Computed values

At the optPBE-vdW level, Cs2La2SSe3 (P3m1) shows a formation energy of -1.95 eV per atom.
At the EAM (force field) level, TaMo7 (P4/mmm) shows a lowest optical phonon at the zone centre (negative if imaginary) of 131.3 cm⁻¹.
According to PBEsol, intermetallic AlTaNi2 (P4/mmm) (remark: without LO-TO splitting) has a highest zone-center phonon frequency of 323 cm⁻¹.
According to PBEsol+DMFT, cesium indium chromium bromide (Cs2InCrBr6) (Fm-3m) (remark: not the ground state) has a largest lasting moment of a d shell in the paramagnet of 3.313 μB and a largest instantaneous moment of a d shell of 3.482 μB.
According to HISS, intermetallic Ta3W3Mo2 (Immm) has a volume of 16.3 Å³ per atom.
According to PBEsol, YAlCO (R-3m) has a volume of 13.2 Å³ per atom.
According to PET-OMat-S (machine-learned potential), barium lead telluride (Ba2PbTe3) (P-3m1) has an elastic constant C44 of 25.99 GPa, a Poisson's ratio (Hill average) of 0.266, a longitudinal speed of sound in a polycrystal of 3.051 km/s, a transverse speed of sound in a polycrystal of 1.722 km/s and an elastic Debye temperature of 164.8 K.
At the PBEsol level, calcium tungsten manganese phosphide (CaWMnP2) (I-4m2) (+2% axial strain along [100] at fixed cross-section) shows a mean distance to the nearest neighbour of 2.513 Å, a shortest distance from W to its first shell of neighbours of 2.372 Å and a longest distance from W to its first shell of neighbours of 2.381 Å.